Calculated properties

| Formula | Symmetry | System | Method | Remark | Result |
|---|---|---|---|---|---|
| lithium metatantalate | R3c | LiNbO3 structure, sheared on the (01-12) plane in the [01-1-1] direction, all other stresses zero | PBEsol | - | true shear stress at a shear strain of 14.9% 9.87 GPa |
| gas-phase ion-pair formation e⁻ + SH(OEt) → S(OEt)⁺ + H⁻ + e⁻ | - | - | CCSD(T)//ωB97X-D3(BJ) | not checked against measurements | thermochemical threshold E_th(0 K) 11.24 eV |
| an O vacancy near the interface of amorphous Al2O3 on amorphous InGa3Zn2O8 | - | 0.7 Å into the amorphous Al2O3 from interface 1, at a site bonded to 3 Al | HISS | one site in one model; one charge is only metastable; a lower structure may be missing; the same calculation in HSE06 missed its lab check | E_t − E_v (+2/+1), a-InGa3Zn2O8 5.34 eV; E_t − E_v (+2/0), a-InGa3Zn2O8 4.71 eV |
| an O vacancy in amorphous In-Ga-Zn oxide (In:Ga:Zn = 4:1:1) | - | 174-atom sample no. 3 | HISS + transition-state theory with r2SCAN prefactors | a learned potential made the glass; not checked against measurements | log₁₀(D / cm² s⁻¹) at 100 °C for E_F = E_CBM, including trapping at q = 0 -15.0; log₁₀(D / cm² s⁻¹) at 200 °C for E_F = E_CBM, including trapping at q = 0 -12.1; log₁₀(D / cm² s⁻¹) at 300 °C for E_F = E_CBM, including trapping at q = 0 -10.3; log₁₀(D / cm² s⁻¹) at 400 °C for E_F = E_CBM, including trapping at q = 0 -9.0 |
| α-cristobalite SiO2(101) with 4.9 single silanols per nm² | - | O atom (in a molecule with no bond to the surface; bonded to H and P; donating an H bond to O; one of 2 alike) of intact adsorbed BuPO3H2, coverage 0.61 per nm² | HSE06 ΔSCF on r2SCAN+rVV10 geometries | not checked against measurements | core-level O 1s binding-energy shift (relative to O bonded to H and P in gaseous BuPO3H2) -0.80 eV |
| the aqueous cleavage of the Si-O bond of Si(NH2)3-OSiH3 (a cluster model of silicon oxynitride) by HF | - | 3 further explicit waters, etchant at 1 mol/L, associative path | ωB97M-V/C-PCM//B3LYP-D4 | this method missed its lab check; probably overstates the barrier, as another protonated group would leave first | maximum Gibbs energy rise from the reactants or any on- or off-path minimum to a later transition state at 25 °C 76.3 kJ mol⁻¹; log10 of the per-bond transition state theory rate in s⁻¹ at 25 °C in 1 M etchant -0.6 |
| water-induced Ge–H bond scission in the GeH(GeH3)2–H cluster model of Ge in aqueous media | - | 1 further explicit water, in pure water, direct path with no adduct | ωB97M-V/C-PCM//B3LYP-D4 | this method missed its lab check; ωB97M-V's barriers for Ge and SiGe are far above those from measured etch rates | activation free energy at 25 °C (largest rise from the reactants or any earlier minimum) 214.6 kJ mol⁻¹; log10 of the per-bond transition state theory rate in s⁻¹ at 25 °C in pure H2O -24.8 |
| Be-doped GaN (P63mc, 6.25% of Ga sites substituted, 2.7×10²¹ cm⁻³) | - | neutral dopants in a periodic supercell, undoped r2SCAN lattice parameters, without SOC | r2SCAN | the same calculation in HSE06 missed its lab check | computed dopant-induced band-gap change ΔE_g between host-derived band edges 0.031 eV |